Computed values

HLE17 predicts that ordered In0.5Al0.5P0.5As0.5 (P3m1) has a hole conductivity effective mass (directional harmonic mean) of 0.231 m_e. GGA-PBEsol gives Rh5Co7 (P3m1) a cell volume per atom of 12.0 Å3/atom. LDA gives double perovskite Ba2CdO6W a theoretical band gap Eg of 3.02 eV. r²SCAN gives As2Ga6PSb3 (P1) a cell volume per atom of 25.3 Å3/atom. GGA-PBEsol predicts that N3Zr4 (Cmmm) (+1.2% (001) biaxial strain) has a cell volume per atom of 13.7 Å3/atom. rev-vdW-DF2 predicts that Y2C3 (diyttrium tricarbide) (I-43d) has a density of states within about 0.4 eV of the Fermi energy of 0.359 states/eV per atom. TM gives CrN5Ti3V (R3m) (remark: doubtful: it includes the strain energy of another functional's geometry) an E_f of -1.43 eV per atom. GGA-PBEsol predicts that NV3 (P6_322) has a density of states within about 0.2 eV of the Fermi energy of 1.140 states/eV per atom. r²SCAN gives Ta2Ti5 (C2/m) a cell volume per atom of 17.5 Å3/atom. r²SCAN predicts that MnCoPd2Ni2 (P2/m) has a magnetization M of 1.30 μB per atom. HSE06 gives AlHfMg2 (P4/mmm) an E_f of -0.11 eV per atom. r2SCAN+D4+SOC gives Br2LiO4Sb3 (Amm2) a hole conductivity effective mass (directional harmonic mean) of 0.834 m_e. HSE06 predicts that ordered Hg0.2Mg0.8Se0.4Te0.6 (R3m) (under uniaxial strain of +0.8% in the [11-20] direction) has an effective mass of electrons of 0.15 m_e. r²SCAN gives AlB4P5 (R3m) a density of states within about 0.2 eV of the Fermi energy of 0.055 states/eV per atom. GGA-PBEsol predicts that AsSc2Te (R-3m) has a density of states within about 0.2 eV of the Fermi energy of 0.455 states/eV per atom and a mean carrier speed at the Fermi energy of 4.791 10⁵ m/s. AM05 gives ordered SrHg1.5Zn0.5Ga2 (P-4m2) (remark: doubtful: it includes the strain energy of another functional's geometry) an E_f of -0.36 eV per atom. HSE06 predicts that B5N2PSb2 (Imm2) has a theoretical band gap Eg of 0.00 eV. GGA-PBEsol gives Bi2P2ScTi3 (P-3m1) (P3m1 configuration, 2% heteroatomic pairs) (remark: doubtful: a label or description may not fit the structure that was computed) an E_f of -0.91 eV per atom. MACE-MPA-0 (machine-learned potential) gives D019 GeMn3 (under uniaxial strain of -0.75% in the [0001] direction) a cell volume per atom of 11.8 Å3/atom. r²SCAN predicts that Ga2LiSc4Zn (P4/mmm) has a crystal density of 4.308 g/cm3, an average distance from each atom to its closest neighbor of 2.893 Å, an a-axis length of 4.729 Å, a lattice parameter c of 6.750 Å and a mean Li-site bond distance (CN = 8) of 2.930 Å. HSE06 gives ordered MoOI0.5Cl3.5 (P1) a theoretical Eg^dir of 1.260 eV. Stillinger-Weber (force field) gives Cd2Se3Te3Zn4 (P3m1) a softest optical mode frequency at q = 0 (negative if unstable) of 29.69 cm-1. r²SCAN predicts that CuPd2Sn (P4/mmm) has a density of states within about 0.2 eV of the Fermi energy of 0.397 states/eV per atom and a mean carrier speed at the Fermi energy of 6.992 10⁵ m/s. PBEsol+D3(BJ) gives SrGa2 (strontium digallide) (P6/mmm) (under uniaxial strain of +4.5% in the [1-100] direction, other dimensions fixed) (remark: without LO-TO splitting) a maximum zone-center phonon frequency (no LO-TO splitting) of 223 cm-1. PET-OMAD-S (machine-learned potential) predicts that NaLiGaSbS4 (P2/m) has a Voigt–Reuss–Hill shear modulus of 29.66 GPa, an isotropic Young's modulus in the Voigt–Reuss–Hill (VRH) scheme of 73.89 GPa, a Poisson's ratio νH in the Hill approximation of 0.245, a longitudinal sound speed in the polycrystalline material of 4.806 km/s, an isotropic aggregate VS of 2.792 km/s and a θD^el of 345.2 K. Experiment gives CaO (cubic, Fm-3m) a density of 3.4 g/cm³ (293 K). r²SCAN predicts that CaO (P63/mmc) has a crystal density of 3.356 g/cm3, an average distance from each atom to its closest neighbor of 2.406 Å, an a-axis length of 3.318 Å, a lattice parameter c of 5.821 Å and a mean Ca-site bond distance (CN = 6) of 2.406 Å. EAM (force field) predicts that tetrataenite (FeNi) (under uniaxial strain of +3% in the [100] direction, other dimensions fixed) (remark: not the ground state) has a ΔE vs. the undeformed cell of 13.24 meV per atom and a uniaxial stress (tension positive) of 12.46 GPa. HSE06 predicts that Cl6InK4Tl (C2/m) (+1.5% (010) biaxial strain) has an a-axis length of 7.939 Å, a unit-cell edge length b of 13.43 Å, a lattice parameter c of 7.939 Å, a crystal density of 2.863 g/cm3, an average distance from each atom to its closest neighbor of 3.186 Å and a shortest Cl–neighbor distance in the first coordination shell of 3.169 Å. HSE12 gives ordered Cs0.25Rb0.75GdS2 (R-3m) an effective mass of electrons of 0.51 m_e. GGA-PBEsol gives S2SeTe3Zn6 (P1) a cell volume per atom of 23.8 Å3/atom. SCAN+rVV10 gives ordered SnS1.5Se0.25Te0.25 (P3m1) a theoretical band gap Eg of 0.00 eV. rev-vdW-DF2 gives SSe3 (C2) (C2 configuration, 0% heteroatomic pairs) a cell volume per atom of 27.5 Å3/atom.